Calculated properties

Crystal; Symmetry; System; Theory; Remark; Result; experiment
TiTaMo6; P4/mmm, #123; zirconium-on-titanium substitution (Zr_Ti), 1 in 4; MS2; doubtful: it includes the strain energy of another functional's geometry; ΔE_sub 0.61 eV; -
ordered Ge0.25Si0.75; P3m1, #156; neutral silicon vacancy (V_Si) (site 9 of 9), 36-atom cell; GGA-PBEsol; -; "mean outward relaxation of the nearest neighbours around the defect -0.574 Å; maximum host-atom displacement 1.981 Å"; -
Ti3AlO6; R3, #146; -; RPBE; -; N(E) within ~0.4 eV of E_F 0.568 states/eV per atom; -
KCuTiN2; P-4m2, #115; -; r²SCAN; -; "theoretical largest spacing between adjacent energy levels near the Fermi level 1.279 eV; theoretical occupied-unoccupied gap 1.279 eV"; -
SrNi2Ge2; I4/mmm; -; r2SCAN+rVV10; -; N(E) within ~0.2 eV of E_F 0.597 states/eV per atom; -
YSc2InN4; I-4m2, #119; silicon-on-indium substitution (Si_In), 1 in 4; GGA-PBE; -; "theoretical largest spacing between adjacent energy levels near the Fermi level 0.950 eV; theoretical occupied-unoccupied gap 0.000 eV"; -
Ta; Im-3m; (110) surface, 4.7 Å film; GGA-PBE; -; work function Φ 4.58 eV; work function = 4.74 eV (single crystal, (110) face, recommended from several methods)
NbSSe; R3m, #160; -; optB86b-vdW; -; "N(E) within ~0.2 eV of E_F 0.860 states/eV per atom; mean magnitude of the group velocity on the Fermi surface 2.467 10⁵ m/s"; -
WTe2; -; antimony-on-tungsten substitution (Sb_W) in a sheet, 1 in 12; DFT-LDA; -; ΔE_sub 3.13 eV; -
HfTaTe4; P2/m, #10; 2D sheet, 1 layer; r2SCAN+rVV10; -; N(E) within ~0.2 eV of E_F 0.464 states/eV per atom; -
ordered Zn0.5Cd0.5Te; P-4m2, #115; -; vdW-DF-cx; -; bulk modulus K 50 GPa; -
Sb3GaSeS3Te2; Cm; -; r2SCAN+D3(BJ); -; reciprocal of the direction-averaged inverse hole effective mass 0.581 m_0; -
c-Si; -; neutral single vacancy (V_Si), 32-atom cell, from the pure elements; SevenNet-0 (machine-learned potential); -; formation enthalpy 2.17 eV; Si (Fd-3m): vacancy formation energy = 4 eV (high-purity bulk, sealed in hydrogen atmosphere)
Ba2IrO4; -; (001)-oriented slab, about 13 Å thick (on the ordered crystal's own axes), with Pb for the outermost Ba; DFT-LDA; -; N(E) within ~0.2 eV of E_F 0.539 states/eV per atom; -
alpha-GeSe; Pnma; sheet, 1 layer; optB88-vdW; doubtful; cleavage energy 0.51 J m⁻²; -
ordered Sn0.5Si0.5O2 (100); Pmn2_1, #31; 4.5 Å film; GGA-PBE; -; "⟨d_NN⟩ 1.743 Å; geometric slab thickness excluding atomic radii 4.718 Å; shortest interatomic distance d_min 1.548 Å"; -
TiNbCN; R3m; Mo substituting for Ti, 1 in 7; GGA-PBE; -; "unit cell dimension a 3.097 Å; unit cell dimension c 15.22 Å; average distance from the impurity site to the 6 nearest atoms 2.197 Å; relative change in mean atomic volume 0.403 %"; -
GaAl2P3; Imm2; (100) surface, 7.7 Å film; r²SCAN; doubtful: it includes the strain energy of another functional's geometry; specific surface energy 0.99 J m⁻²; -
ordered Sn0.25Si0.25Ge0.5; P3m1, #156; bismuth-on-germanium substitution (Bi_Ge) (next to 4 Si), 1 in 16; DFT-LDA; -; theoretical occupied-unoccupied gap 0.000 eV; -
InGaPAs; Cm; (010) surface, 6.2 Å film; PW91; -; theoretical VBM–CBM gap 0.56 eV; -
GeSi4C (11-20); P3m1, #156; 3.6 Å film; GGA-PBE; -; theoretical VBM–CBM gap 0.53 eV; -
Co2AsI (11-20); P-6m2, #187; 10.8 Å film; r²SCAN; -; N(E) within ~0.2 eV of E_F 0.838 states/eV per atom; -
YRu3B2; P6/mmm, #191; hafnium-on-yttrium substitution (Hf_Y), 1 in 6; PET-OMat-S (machine-learned potential); -; ΔE_sub 0.11 eV; -
Bi2Te3; R-3m, #166; 2D sheet, 3 layers; PBE+D3; -; electron affinity 4.64 eV; Bi2Te3 (R-3m): electron affinity = 5.2 eV